Calculations on a neutral molybdenum monovacancy in molybdenum platinum silicide (MoPt2Si3) [Pmc21] (24 atoms/cell) with PBEsol yield a density of states within about 0.4 eV of the Fermi level of 0.244 states/eV per atom.
With PBEsol, we obtain for the (110) surface of Ti2N2O [Cmc21] (10.3 Å film) a mean distance to the nearest neighbour of 1.822 Å, a distance between the film's outermost nuclei of 8.382 Å and a shortest distance between two atoms of 1.758 Å.
Calculations on a (010) slab of NiCoGeSi [Pmc21] (t_film = 17.2 Å) with PBE yield a density of states within about 0.2 eV of the Fermi level of 0.350 states/eV per atom.
With SCAN, we obtain for a neutral niobium monovacancy in AlB2-type NbB2 (24 atoms/cell) a density of states within about 0.4 eV of the Fermi level of 0.234 states/eV per atom.
With PBE0@PBE, we obtain for PbMgSSe [R3m] a calculated band gap of 1.9 eV.
Calculations on a (001) slab of fcc Cu (t_film = 5.4 Å) with PBE (remark: doubtful) yield a density of states within about 0.2 eV of the Fermi level of 0.362 states/eV per atom.
Calculations on a (110) slab of Ge [Ia-3] (hydrogen-terminated film, 7.4 Å thick) with LDA yield an electron affinity of 3.6 eV.
Calculations on the (001) surface of monoclinic ZrO2 [P21/c] (10.4 Å film) with PBE0@PBE yield an electron affinity of 2.4 eV. Measurements on ZrO2 (phase not stated) find an electron affinity of 2.4 eV.